| formula | space group | functional | result |
|---|---|---|---|
| HgMgI₂ | R3̄m | r²SCAN+rVV10 | principal EFG component Vzz at the Mg site -0.055 ×10²¹ V/m²; electric field gradient asymmetry η at the magnesium nucleus 0.00; magnitude of e²qQ/h at the Mg site 0.264 MHz; highest zero-field quadrupole resonance frequency of the Mg nuclei 0.079 MHz; principal EFG component Vzz at the I site -0.38 ×10²¹ V/m²; electric field gradient asymmetry η at the iodine nucleus 0.00 |
| MgBaGeSe₄ | P2₁/m | r²SCAN+rVV10 | Bader volume averaged over Ba sites 27.8 Å^3; Bader volume averaged over Mg sites 7.1 Å^3; Bader volume averaged over Ge sites 14.5 Å^3; Bader volume averaged over Se sites 35.7 Å^3 |
| La₃BC₃ | Cmcm | r²SCAN | elastic tensor component C11 163 GPa; elastic tensor component C12 55.9 GPa; elastic tensor component C13 44.5 GPa; elastic tensor component C22 149 GPa; elastic tensor component C23 92.8 GPa; elastic tensor component C33 155 GPa |
| Y6Ru2Ag | Immm | r²SCAN | Y 4d contribution to N(EF) in states per eV per Y atom 0.90; Ru 4d contribution to N(EF) in states per eV per Ru atom 0.42; Ag 4d contribution to N(EF) in states per eV per Ag atom 0.066 |
| NbScB₄ | Immm | r²SCAN | spectral width of the hyperbolic regime 0.00 eV; ⟨ε2^inter⟩ (800–2500 nm) 37 |
| Si2Te3 | P-31m | r²SCAN+rVV10 | real part of the dielectric function at 633 nm 16; dielectric loss factor ε″ at 633 nm wavelength 8.1 |
| Mg4TiZn5 | P4/mmm | r²SCAN | free-carrier plasma energy without interband screening 5.54 eV; minimum Drude plasma frequency over polarization directions 4.94 eV; lowest plasmon energy 12.82 eV; localized surface plasmon resonance quality factor −ε1/ε2 at 633 nm 0.52; solar absorptance at zero transmittance 24 %; visible light transmittance of a 10 nm film 14 % |
| InNiCo₂C | P4/mmm | r²SCAN | small-sphere absorption in water over the 400–700 nm range 17 μm²/μm³; small-sphere absorption in water over the 700–1350 nm range 4.8 μm²/μm³ |
| Ni4RhCu4 | I4/mmm | r²SCAN | interband imaginary permittivity ε″ at 3 eV 11; interband imaginary permittivity ε″ at 5 eV 5.2 |
| LaHSe | P6₃/mmc | r²SCAN shifted to the HSE06 gap | long-wavelength refractive index 2.62; high-frequency dielectric constant 6.89; refractive index n (λ = 589 nm) 2.80; optical birefringence (λ → ∞) 0.017; Δn at 589 nm 0.016; Vd 12 |
| InHfF6 | Fm-3m | r²SCAN | formation enthalpy -3.32 eV per atom |
| Ti2Fe3Ge | P63/mmc | r²SCAN | free-carrier plasma energy without interband screening 2.67 eV; minimum Drude plasma frequency over polarization directions 2.26 eV; lowest plasmon energy 18.77 eV; solar absorptance at zero transmittance 40 %; visible light transmittance of a 10 nm film 19 %; spectral width of the hyperbolic regime 0.00 eV |